1. Ca3N2 [P-3m1], (10-11) surface, 17.8 Å film: WC (remark: doubtful: it includes the strain energy of another functional's geometry) surface energy per unit area 0.74 J m-2